Calculated properties

Q: What does DFT-PBE give for ScFeRh (space group Imma) (-1.5% biaxial strain parallel to (001))?
A: The first-shell Fe bond distance (max.) is 2.542 Å and the (001) out-of-plane strain is 1.592 %.